DFT results

According to DFT-PBEsol, 4H-Ge (biaxial ε∥ = +1.5%, (10-10) plane) (remark: doubtful: the k-mesh, or the interpolation on it, may be too coarse; without LO-TO splitting) has a highest-frequency Γ mode without LO–TO splitting of 283 1/cm. When unstrained Ge (diamond type, Fd-3m) is measured, the highest zone-centre phonon is 301 cm⁻¹ (Raman scattering).

At the PET-OMAD-S (machine-learned potential) level, Al5InAsSb5 [Cm] (remark: without LO-TO splitting) shows a highest-frequency Γ mode without LO–TO splitting of 338 1/cm.

According to PET-OMAD-S (machine-learned potential), hexagonal Zn3TlPAs2 [P-6m2] (remark: without LO-TO splitting) has a highest-frequency Γ mode without LO–TO splitting of 358 1/cm.

According to DFT-r2SCAN, Sc3C2I [P-3m1] (remark: without LO-TO splitting) has a highest-frequency Γ mode without LO–TO splitting of 586 1/cm.